DFT results

TaNbN2 (space group #25), (1,1) superlattice
functional: SevenNet-0 (machine-learned potential)
bulk modulus: 287 GPa

U2CuAuSn2 (space group P-3m1), 2 + 2 superlattice
functional: rVV10
remark: doubtful: it includes the strain energy of another functional's geometry
formation energy: -0.11 eV per atom

ReSTe (space group #216)
functional: rSCAN
calculated band gap: 0.23 eV

ZrNbGa (space group #129)
functional: DFT (r2SCAN)
formation energy: -0.51 eV per atom

Nb2Cu (space group I4/mcm)
functional: DFT (PBEsol)
formation energy: 0.09 eV per atom

SrCaNi2Sn2Ge4 (space group #39), (2,2) superlattice
functional: PET-OMat-S (machine-learned potential)
formation energy: -0.40 eV per atom

TiTaRe2Mo2 (space group #44), (1,1) superlattice
functional: PET-OMAD-S (machine-learned potential)
bulk modulus: 243 GPa

Nd2CdHg (space group #123), (1,1) superlattice
functional: LDA+U
remark: doubtful: the run may have ended in a false, metastable or unconverged electronic or spin state
magnetic moment: 2.08 μB per atom

Mg2YSiGe (space group #67), (2,2) superlattice
functional: DFT (r2SCAN)
formation energy: -0.46 eV per atom

CdHgSeS (space group #160), (1,1) superlattice
functional: HSE12s+SOC
density of states within about 0.4 eV of the Fermi level: 0.257 states/eV per atom

PuGaSn (space group #191), (1,1) superlattice
functional: PBEsol+SOC
density of states within about 0.4 eV of the Fermi level: 1.629 states/eV per atom
largest spin moment on one atom: 4.916 μB
largest orbital moment on one atom, in size: 2.324 μB

LuSe2 (space group #129)
functional: DFT (PBEsol)
density of states within about 0.4 eV of the Fermi level: 0.148 states/eV per atom

SnSe2 (space group I-42d)
functional: DFT (PBEsol)
remark: doubtful: it relaxed to a cell whose proportions differ from the given one's by over 8%
calculated band gap: 0.95 eV
experiment: SnSe2 (phase not stated): band gap 1.0 eV (indirect, bulk)

YGe2 (space group #12)
functional: DFT (r2SCAN)
lattice constant a: 10.52 Å
lattice constant b: 3.915 Å
lattice constant c: 6.583 Å
density: 5.924 g/cm³
mean distance to the nearest neighbour: 2.667 Å
β of the conventional cell: 104.5 °

AgAuAl2S4 (space group #156), (2,2) superlattice
functional: hybrid DFT (HSE06)
remark: doubtful
hole mass (harmonic mean over directions): 0.907 m_e

HfRh2AsP (space group #156), (1,1) superlattice
functional: PET-OMat-S (machine-learned potential)
bulk modulus: 159 GPa